SnNi4Lu (F-43m, no. 216), +1.5% biaxial strain in the (001) plane / AM05 / DOS within ~0.2 eV of E_F 0.911 states/eV per atom
ordered Nb0.75Ta0.25O2 (C222, no. 21), +2% biaxial strain in the (100) plane / r2SCAN / lattice parameter along the a axis 5.611 Å / unit cell dimension b 9.009 Å / lattice parameter c 5.824 Å / crystallographic density D_x 6.629 g/cm3 / mean NN distance 1.990 Å / minimum distance from Nb to its nearest neighbors 1.953 Å